[RPBE ΔSCF on r2SCAN+rVV10 geometries] uncovered (0001) face of ruthenium, surface Ru atom (bonded to H and 9 Ru, and to C of the adsorbate; level with the adsorbate-free surface's top heavy atom) beside intact adsorbed CH2, coverage 0.99 per nm²: Ru 3d5/2 binding energy (referenced to the Fermi level, calibrated to one measured line) = 279.82 eV, E_B(Ru 3d5/2) − E_B(substrate Ru 3d5/2) = -0.17 eV
[PBEsol ΔSCF on r2SCAN+rVV10 geometries] bare RuAl(110) surface, surface Ru atom (bonded to 6 Al and 4 Ru, and to C of the adsorbate; level with the adsorbate-free surface's top heavy atom; one of 2 alike) beside reacted CF (split into C (on Al and Ru) and F (on Al and Ru)), coverage 1.00 per nm² (remark: its lab check passed, but had no case like this; its calibration, in a metal, may not carry over; other products may be lower): Ru 3d5/2 binding energy (referenced to the Fermi level, calibrated to one measured line) = 279.15 eV